Within SevenNet-0 (machine-learned potential), Ni$_5$Mo [Cmmm] is found to have an energy of formation of -0.12 eV per atom.